{"compound": "clean W(110)", "system": "reaction Mo(cht)(CO)3 → C10H7MoO3* + H* (by C-H scission; Mo(cht)(CO)3 = tricarbonyl(cycloheptatriene)molybdenum) at a full inhibitor layer of butylphosphonic acid (bound by BuPO3H2 → PC4H10O3* + ½ H2; 5.4 per nm²), 1.48 nm² surface unit cell, gas-phase pressure of 10 Pa", "method": "transition-state theory on rev-vdW-DF2//r2SCAN+rVV10", "remark": "not checked against measurements; a surface atom is drawn up, over an unknown barrier; from a constrained structure, not a true saddle; the inhibitors move aside, over an unknown barrier; with estimated vibrations", "log10 of the forward rate constant from the adsorbed state (s⁻¹) at 250 °C": -83.1}